DFT results

crystal  symmetry  system  method  remark  result
elementary step CHOH* → CH* + OH* on RhAl(110) with mixed Al/Rh termination  -  -  optB88-vdW//rev-vdW-DF2  the same calculation in rev-vdW-DF2 missed its lab check  activation barrier from the adsorbed reactant 0.27 eV
W-site Nb in free-standing 2H-WTe2 single layer  -  -  HSE06  depends on the cell's size; not checked against measurements  formation energy when neutral (from bcc Nb and bcc W) -1.21 eV
amorphous In-Ga-Zn oxide (In:Ga:Zn = 2:3:1)  -  O atom (bonded to 2 In, 1 Ga and 1 Zn; 3.82 Å from the defect) at an O vacancy holding one H (charge +1; as H on metal; the missing O was bonded to 2 In, 1 Ga and 1 Zn; nearest metals Ga at 1.8 Å, In at 2.1 Å, Zn at 2.5 Å, In at 2.5 Å and In at 3.6 Å)  LAK on r2SCAN geometries  such values missed their lab check; a learned potential made the glass  quadrupole coupling C_Q of ¹⁷O 2.92 MHz
heavily indium-doped 3C-SiC (F-43m) with 1.56% silicon-site substitution (7.6×10²⁰ cm⁻³)  -  periodic array of neutral dopants, at the undoped r2SCAN lattice, no spin-orbit coupling  TASK on r2SCAN geometries  not checked against measurements; its carriers are neither clearly free nor bound  shift of the conduction band edge on doping (aligned at the host's cores) 0.058 eV; spectral weight kept by the conduction band edge 98 %; share of the conduction band edge on In 1.5 %; spin splitting of the conduction band edge (minority minus majority) 0.001 eV
rutile TiO2 with 1 Ti replaced by Ga and 1 by Sb in a supercell of 8 formula units  -  lowest arrangement found, stress-free, space group Imm2, the ideal rutile cell's axes a ≤ b, single domain at 0 K and fixed strain  PBEsol  the same calculation in r2SCAN+rVV10 missed its lab check; a very soft mode makes the permittivity uncertain along one axis; the cell is polar, so this may be a frozen ferroelectric's response; undoped rutile TiO2 comes out much too soft  lowest principal static permittivity 182; middle principal static permittivity 227; highest principal static permittivity 228
Cu(111) (clean surface)  -  reaction [C4H9S]* + RuCp2 → C5H5* + [C4H9S]Ru(C5H5) (RuCp2 = bis(cyclopentadienyl)ruthenium) at a full inhibitor layer of butanethiol (bound by BuSH → C4H9S* + ½ H2; 6.1 per nm²), less one molecule per cell,, 1.48 nm² cell, gas at 10 Pa  transition-state theory on r2SCAN+rVV10  not checked against measurements; from a constrained structure, not a true saddle; the products lie above the transition state; the top may be a constrained point on the way into the layer; with estimated vibrations  log10 of the prefactor of the reaction from the adsorbed state in s⁻¹ (250 °C) 12.7; log10 of the rate constant of the reaction from the adsorbed state in s⁻¹ (250 °C) -11.5
Hf(NEt2)4 adsorbed on α-cristobalite SiO2(101) with 2.4 OSiMe3 and 2.4 OH per nm²  -  coverage 0.61 per nm², intact  RPBE-D3//r2SCAN+rVV10  not checked against measurements; one of several forms of this termination  adsorption energy (negative if bound) -0.85 eV
cyclo[C(CH2CH3)CH2CH2CHCHCH] adsorbed on Ru(10-15)  -  -  optB88-vdW//rev-vdW-DF2  the same calculation in rev-vdW-DF2 missed its lab check  adsorption energy (negative if bound) -3.09 eV; formation energy (against CH4(g) and H2(g)) 4.49 eV
CH3CO* → CH2CO* + H* on Mo(110)  -  -  r2SCAN+rVV10//rev-vdW-DF2  not checked against measurements  reaction energy (each species adsorbed separately) -0.27 eV
Si  -  Zn–vacancy pair, charge -1, spin 1/2, about Cs symmetry, nucleus: Si with 3 Si at 2.36 to 2.41 Å and 1 Zn at 2.76 Å, 3.62 Å from the atom with the most spin, mean of 2 alike  PBEsol on HSE06 geometries  rough, as it's sensitive to the k-mesh; the isotropic part lacks core polarization  isotropic ²⁹Si hyperfine coupling a -57.4 MHz; axial ²⁹Si hyperfine coupling b (A∥ = a + 2b) -3.96 MHz
monoclinic ZnGaInO4  P2/m, no. 10  substitutional Se impurity at the O site, with its cations ordered, on the O site with 2 Ga + 2 Zn neighbours at a mean 2.03 Å, net spin 1 μB at charge +3 and 0 μB at charge +2, in a metastable form at charge +3  DD-r2SCAN  one charge is never the lowest (negative U); such values missed their lab check  emission width at 0 K (electron capture at charge +3) 0.48 eV
monoclinic HfO2  -  O interstitial neighboring an O interstitial, charge +1, at a 3-fold site of O, C1 symmetry, local vibrational mode: the highest of 2  RPBE at r2SCAN's lattice  its lab check passed, but had no case like this  harmonic wavenumber 889 cm-1
beta-Ga2O3  C2/m  vacancy of Ga, on the Ga site with 4 O neighbours at a mean 1.84 Å, net spin 1 μB at charge -2 and 0 μB at charge -3, in a metastable form at charge -3  HISS  one charge is never the lowest (negative U); an unsure charge correction; such values missed their lab check  relaxation energy (charge -2, from the geometry of charge -3) 1.40 eV; Huang Rhys factor (charge -2, from the geometry of charge -3) 33; effective phonon energy (charge -2, along the -2/-3 configuration coordinate) 37 meV; relaxation energy (charge -3, from the geometry of charge -2) 1.43 eV; Huang Rhys factor (charge -3, from the geometry of charge -2) 32; effective phonon energy (charge -3, along the -2/-3 configuration coordinate) 41 meV
the reaction Ru(CO)4* → Ru(CO)3* + CO* on Ru/Si-terminated CsCl-type RuSi(110)  -  -  harmonic transition-state theory on optB88-vdW//rev-vdW-DF2  the same calculation in rev-vdW-DF2 missed its lab check on barriers; an earlier saddle may be higher; it probably has a faster way to split; no saddle was found on the path  log10 of the forward rate constant in s⁻¹ (200 °C) 10.1; log10 of the forward rate constant in s⁻¹ (300 °C) 10.7; log10 of the forward rate constant in s⁻¹ (400 °C) 11.2; log10 of the backward rate constant in s⁻¹ (300 °C, per site at unit coverages) 7.2; log10 of the reaction probability per collision from the gas (300 °C) 0.0
one phosphorus atom replacing silicon in the outermost plane of the silicon-terminated (111) face of TiSi2 in the C54 structure  -  axes a < b < c  RPBE on rescaled rev-vdW-DF2 geometries  the same calculation in rev-vdW-DF2 missed its lab check on pure metals; the clean surface is partly reconstructed  substitution energy (P taken from gaseous PH3 minus 3/2 H2, Si returned to solid Si) -0.48 eV; segregation energy (from the like site 4.4 Å deep, negative if this site is favored) -0.37 eV
gaseous VOBr2  -  name: dibromooxovanadium  ωB97M-V//ωB97X-D3(BJ)  -  change in the cation's energy on relaxing from the neutral's geometry -0.38 eV; change in the anion's energy on relaxing from the neutral's geometry -0.32 eV
wurtzite GaN  P63mc  Sc on Ga's site next to interstitial H, charge -1, Cs symmetry, local vibrational mode: the 3rd highest of 4  PBEsol at r2SCAN's lattice  -  harmonic wavenumber 1148 cm-1
In-Zn-O in the amorphous phase (In:Zn at. ratio 1:5)  -  O atom (bonded to 1 In and 3 Zn; 3.87 Å from the defect) at an O vacancy (charge +2; the missing O was bonded to 4 Zn; nearest metals Zn at 1.9 Å, Zn at 2.3 Å, Zn at 2.3 Å, Zn at 2.6 Å and Zn at 3.1 Å)  HSE06 on r2SCAN geometries  such values missed their lab check; a learned potential made the glass  quadrupole coupling C_Q of ¹⁷O 1.97 MHz
a single Rh adatom at an A step (with a square microfacet), with Mn in every second site of its edge, of Rh(111)  -  -  RPBE  the adatom is metastable, as it's lower once it enters or rearranges the surface; the added element's arrangement is assumed  energy at the step's foot relative to the terrace -1.030 eV
β-Si3N4  -  substitutional Se impurity at the N site, on the N site with 3 Si neighbours at a mean 1.73 Å, net spin 0 μB at charge +1 and 1 μB at charge 0, in a metastable form at charge +1  r2SCAN + one-dimensional multiphonon theory with HSE06 coupling  one charge is never the lowest (negative U); one vibration describes it poorly; from an extrapolated curve; near or past the s-wave limit, so it only shows fast capture; such values missed their lab check badly, and real capture can be far faster  direct multiphonon capture cross-section at 300 K (electron capture at charge +1) 2.6e-13 cm²
N-terminated rock-salt TiN(111) barrier layer of 15 atomic planes between fcc Ir(111) leads  -  listed from the bottom up, matched at 16:13:16 surface cells, strained by up to 0.5%, each crystal's close-packed rows turned from the last one's by 14° then 14°, the two leads twinned  PBEsol  the same calculation in r2SCAN missed its lab check; an idealized interface; a lower structure may exist  work of adhesion (between the lower Ir and the TiN) 2.24 J/m²; work of adhesion (between the TiN and the upper Ir) 2.21 J/m²
bare noncrystalline Al2O3  -  bis(ethylcyclopentadienyl)ruthenium adsorbed, 1.11 nm² cell, gas at 10 Pa  transition-state theory on rev-vdW-DF2//r2SCAN+rVV10  this method missed its lab check on desorption; includes a rearrangement of the surface; one patch of a glass that a learned potential made  log10 of the equilibrium fractional coverage by the intact molecule, ignoring reactions (250 °C) -0.7
unsupported ultrathin film of rutile-phase GeO2 (P42/mnm) consisting of 4 cation planes parallel to (110)  -  2×1 cell, with 2 H2O taken up on each face per 36 Å² cell  r2SCAN+rVV10  not checked against measurements  effective coordination number in cation layer 1 (counted from the surface, mean of both faces) 6.0; effective coordination number in cation layer 2 (counted from the surface, mean of both faces) 6.0
interstitially dissolved N at the (101)[010] symmetric tilt boundary in θ-CuAl2  -  one solute atom per 0.92 nm²  r2SCAN  not checked against measurements; a lower structure of the clean boundary exists  segregation energy from an interstitial site in bulk CuAl2 (negative if bound) (most stable site) -0.52 eV